First-principles data

Calculations on silver monochloride [P63mc] with GW (G₀W₀@LDA) yield a computed VBM–CBM gap of 2.58 eV. Measurements on AgCl (rock-salt, Fm-3m) find a band gap of 3.2 eV (300 K, indirect).

With r²SCAN, we obtain for Sn3Ge3N8 [C2] (-0.5% uniaxial strain along [100]) a computed smallest direct gap of 1.085 eV.